| Compound | Space group | System | Method | Remark | Result |
|---|---|---|---|---|---|
| CrPt5 | Cmmm | (010) facet, 17.5 Å film | HSE06 | doubtful | WF 5.33 eV |
| Ni5Co5Cu | Cm | - | MACE-MPA-0 (machine-learned potential) | - | aggregate shear-wave velocity V_S 3.413 km/s; elastic-constant Debye temperature T_D 508.8 K |
| Pt2Ga2Al | P-3m1 | (11-20) facet, 12.7 Å film | r²SCAN+SOC | - | WF 4.86 eV |
| In2GaPAs2 | P3m1 | neutral P_Ga (next to 3 As and 1 P), 48-atom cell | r²SCAN+D3(BJ) | - | calculated HOMO-LUMO gap 0.000 eV |
| TaWS2Se2 | P3m1 | Mo_W, 1 in 4 | rev-vdW-DF2 | - | N(E) within ~0.4 eV of E_F 0.373 states/eV per atom |
| CsSrF3 | Pm-3m | K substituting for Sr, 1 in 8 | LDA | - | total spin moment per cell 0.952 μ_B; largest atomic spin magnetic moment 0.139 μ_B |
| MgIn2 | C2/c | (001) facet, 13.7 Å film | HSE06 | - | calculated band gap E_g 0.00 eV |
| KSrBi | - | thin film exposing the (10-10) face, about 10 Å thick | PBEsol | - | WF 3.52 eV |